Calculated properties

Crystal	Symmetry	Case	Method	Remark	Result
Ta2CS	-	(11-20) film, about 8 Å thick (on the ordered crystal's own axes), with Si for the outermost C	r²SCAN+SOC	-	work function 4.6 eV
TiNbO4	I-4m2	(100) surface, 5.9 Å film	r²SCAN+rVV10	-	net magnetic moment 0.0 μB/atom
PtPdGe2	Pmn21, No. 31	(100) surface plane, 7.3 Å thick film	PBE	-	density of states within about 0.2 eV of the Fermi level 0.431 states/eV per atom
Cd2P3I	C2/c	-	PBE	-	highest zone-centre vibration of the computed cell 445.8 cm⁻¹
Sb2STe2	R3m, No. 160	two-dimensional structure, 3 layers thick	SevenNet-l3i5+D3(BJ) (machine-learned potential)	-	cleavage energy 0.5 J/m2
ordered Hf0.5Zr0.5O2	P-4m2, No. 115	neutral vacant Zr site, 24-atom host supercell, chemical potentials taken from the elemental phases	LDA	doubtful: it includes the strain energy of another functional's geometry	formation energy 17.4 eV
Ti2NbCAs2	P3m1	Mn substituting for Ti (6-fold site), 1 in 8	PBEsol	-	density of states within about 0.4 eV of the Fermi level 0.581 states/eV per atom
SnSSe	-	neutral Se-on-S antisite (site 2 of 3) in a sheet, 27-atom simulation cell	PBE	doubtful	electron affinity 5.1 eV
hafnium germanate (HfGeO4)	Cmmm, No. 65	N dopant on an O site (next to 1 Ge and 2 Hf), 6.25% N doping	AM05	-	calculated gap between filled and empty levels 0.402 eV
In5AlAs6	P1, No. 1	Mg dopant on an In site (site 2 of 5), site fraction 1/20	PET-OMat-S+D3(BJ) (machine-learned potential)	-	substitution energy -0.2 eV
AgSbSeTe	P3m1, No. 156	(11-20) surface plane, 4.2 Å thick film	PBE	-	surface energy 0.1 J/m2
scandium orthoaluminate (ScAlO3)	R3c, No. 161	-	optB86b-vdW	doubtful: it includes the strain energy of another functional's geometry	formation energy -3.5 eV/atom
In2Al2N3As	Cm	(010) surface, 8.8 Å film	PET-MAD-S 1.6+D3(BJ) (machine-learned potential)	-	surface energy 1.1 J/m2
CdZnSeTe	R3m, No. 160	(11-20) surface plane, 6.5 Å thick film	r²SCAN	-	electron affinity 3.7 eV
magnesium silicon nitride (MgSiN2)	P3m1, No. 156	(11-20) surface plane, 10.8 Å thick film	LDA	doubtful: it includes the strain energy of another functional's geometry	surface energy 1.1 J/m2
α-MoSi2	I4/mmm	(001) surface, 15.7 Å film	PBE	doubtful: it includes the strain energy of another functional's geometry	surface energy 2.3 J/m2
MoN	P63/mmc	W substituting for Mo (site 1 of 2), under -0.8% of biaxial strain in the (0001) plane, 1 in 16	PBEsol	-	substitution energy 0.2 eV
nickel disilicide (NiSi2)	Fm-3m, No. 225	Co dopant on a Ni site, site fraction 1/8	r²SCAN	-	substitution energy -0.7 eV
NaNbO2	P63/mmc, No. 194	(11-20) surface plane, 4.5 Å thick film	PBE	-	work function 2.7 eV
SnPtS4	P2/m, No. 10	two-dimensional structure, 2 layers thick	r²SCAN	-	ionization energy 6.4 eV
Y3TlSi	Pm-3m, No. 221	-	PBEsol	-	lattice constant a 5.301 Å; density 5.565 g/cm³; mean distance to the nearest neighbour 2.870 Å; mean distance from Si to its 6 nearest neighbours 2.651 Å
Sr2H2ClBr	P4mm, No. 99	S dopant on a Cl site, site fraction 1/4	RPBE	-	net spin moment of the cell 0.999 μB; largest spin moment on one atom 0.369 μB
WMo3Se8	Pmm2	neutral Se-on-Mo antisite (site 1 of 3), 24-atom cell, from the pure elements	LDA	doubtful: it includes the strain energy of another functional's geometry	formation energy 5.1 eV
SrCa2F6	-	(110)-oriented film, ≈10-Å-thick layer, film plane {111} in the underlying cubic frame	r²SCAN	-	calculated smallest direct gap 7.312 eV